Task: estimate the GGA-PBEsol result for Pt2Ni2Cu3Ru (I4mm).
Answer: ΔEf 0.10 eV atom⁻¹

Task: estimate the optB86b-vdW result for Pb3CdS4 (Imm2) (remark: doubtful: it includes the strain energy of another functional's geometry).
Answer: ΔEf -0.60 eV atom⁻¹

Task: estimate the LDA result for η-carbide-type Ti3Cu3O (remark: doubtful: it includes the strain energy of another functional's geometry).
Answer: ΔEf -0.99 eV atom⁻¹

Task: estimate the HSE result for V2Pt (Fmmm) (remark: doubtful: it includes the strain energy of another functional's geometry).
Answer: ΔEf -0.42 eV atom⁻¹

Task: estimate the r²SCAN result for Ru7Rh2Ni (P3m1).
Answer: ΔEf 0.03 eV atom⁻¹

Task: estimate the LDA result for ordered Sc0.625Al0.375N (P4mm) (remark: doubtful: it includes the strain energy of another functional's geometry).
Answer: ΔEf -2.19 eV atom⁻¹

Task: estimate the rev-vdW-DF2 result for a 2D form of MoReS3Se (P2/m) (1 ML) (remark: doubtful: it includes the strain energy of another functional's geometry).
Answer: ΔEf -0.60 eV atom⁻¹

Task: estimate the r²SCAN result for AgAuCd4Ga2O8 (C2).
Answer: ΔEf -1.16 eV atom⁻¹

Q: What does HSE give for Ag2HgSiS3Te (Cm)?
A: The ΔEf is -0.35 eV atom⁻¹.

Q: What does GGA-PBEsol give for Cd2ZnS3 (Pmn21)?
A: The ΔEf is -0.69 eV atom⁻¹.

Q: What does SevenNet-l3i5 (machine-learned potential) give for Fe2Co4PdPt5 (Cm)?
A: The ΔEf is 0.06 eV atom⁻¹.

Task: estimate the r2SCAN+D3(BJ) result for SrAgGe3 (I4mm) (remark: doubtful: it includes the strain energy of another functional's geometry).
Answer: ΔEf -0.29 eV atom⁻¹

Task: estimate the HSE result for SrCa5O6 (C2/m).
Answer: ΔEf -2.94 eV atom⁻¹

Q: What does optPBE-vdW give for ZrPtGe (P63mc) (remark: doubtful: it includes the strain energy of another functional's geometry)?
A: The ΔEf is -0.92 eV atom⁻¹.

Q: What does r²SCAN give for Nb4AgSnC2 (P-6m2)?
A: The ΔEf is -0.40 eV atom⁻¹.

Q: What does r2SCAN+D3(BJ)+SOC give for Cs2AuBr7 (I4/mmm) (remark: doubtful: it includes the strain energy of another functional's geometry)?
A: The ΔEf is -1.17 eV atom⁻¹.